Calculated properties

r2SCAN+rVV10 predicts that rhombohedral Au3 Bi2 K3 (R-3m, no. 166) has a total magnetic moment per atom of 0.00 Bohr magnetons per atom.
r2SCAN gives the (110) facet of tetragonal B2 La3 N3 Ni2 (I4/mmm, no. 139) (NSP calculation) a surface energy of 1.07 J m-2.